## YSc2Sb3 in I4/mmm, (100) slab, film thickness 4.2 Å
r²SCAN results
EA: 3.91 eV